Computed values

r2SCAN gives ZnPtAgMg [F-43m, No. 216] an intrinsic resistivity at 300 K of 6.5 uOhm cm.